Calculated properties

RPBE//r2SCAN+rVV10 gives the removal of one surface atom as Al(g) on initially bare Al(100), after adsorbing 12.6 S per nm² (1.27 nm² cell) (remark: not checked against measurements; a rebuilt layer, which a real surface needn't reach; an upper bound) a removal energy of the most easily removed site found, with surface species providing any ligands of 3.26 eV.